First-principles data

We ran DFT-PBE on CrNbN2 [P-6m2] (no spin) and found that its density ρ is 7.45 g/cm3, its crystal binding energy relative to isolated atoms is 6.07 eV/atom and its total DOS at the Fermi energy is 0.76 per eV per atom.
We ran DFT-r2SCAN on K3ZnP2H [Cm] and found that its formation energy from the elements is -0.42 eV/atom.
We ran r2SCAN+U on Mn2CrVO8 [Immm] and found that its largest site-resolved magnetic moment is 2.54 μB, its magnetic polarization J is 0.00 T and its energy gain of the FM state over the most stable alternative spin configuration is -19.9 meV per magnetic atom.
When LiMgMn2S4 [I-4] is calculated with DFT-r2SCAN, the density ρ is 2.63 g/cm3, the crystal binding energy relative to isolated atoms is 3.88 eV/atom and the total DOS at the Fermi energy is 0.495 per eV per atom.